Calculated properties

Compound, Symmetry, Method, Sizes of the largest moments within atomic spheres (Ni) [μB], Sizes of the largest moments within atomic spheres (Cu) [μB]
Cu₃Ni(OH)₆Cl₂, "R3̄m, rhombohedral", HSE06, 1.72, 0.77